Computed values

Measurements on BN (P63/mmc) find a band gap of 6.0 eV (hexagonal).
Q: What does HSE06 give for boron nitride in P6₃/mmc?
A: The theoretical band gap is 5.6 eV.

Q: What does r2SCAN give for GdTaRu4Si3 in P4/nmm?
A: The bulk modulus is 196 GPa.

Q: What does r2SCAN give for ordered InAs₀.₅P₀.₅ in P4̄m2?
A: The volume is 27 Å³ per atom.

Task: estimate the PBE result for KLi2Sb in Fm-3m.
Answer: volume 24 Å³ per atom

Task: estimate the r2SCAN+U result for Fe₄SiO₅(PO₄)F in Cc.
Answer: volume 11 Å³ per atom

Task: estimate the r2SCAN result for Eu₂AlSiO₆ in I4/mmm.
Answer: bulk modulus 222 GPa

Q: What does PBE give for Rb2ZnFeO4 in I-4?
A: The largest atomic moment is 2.69 μB, the magnetisation is 0.00 T and the lead of parallel spins over the best other order is -25 meV per magnetic atom.

Task: estimate the HSE06 result for LaPtO₃ in P2₁/c.
Answer: theoretical band gap 2.5 eV

Task: estimate the r2SCAN result for BeGeN₂ in Pna2₁.
Answer: density 4.96 g/cm³, energy above competing phases -161 meV/atom and cohesive energy 5.08 eV/atom

Task: estimate the r2SCAN result for CsAsBr₆ in R3̄.
Answer: density 4.20 g/cm³ and cohesive energy 2.13 eV/atom

Task: estimate the r2SCAN+U result for Cr₃TiO₆ in P1.
Answer: volume 10 Å³ per atom

Task: estimate the DFT (HSE06) result for FeSnO₂F₂ in Pmn2₁ (start: HSE06).
Answer: band gap of the HSE06 run from which G0W0 starts 1.32 eV